[PET-MAD-S 1.6 (machine-learned potential)] LuCu4In (space group F-43m), +3.6% biaxial strain in the (001) plane: average volume per atom = 15.4 Å3/atom
[r2SCAN] CsNaH2I4 (space group I422): calculated direct band gap = 3.695 eV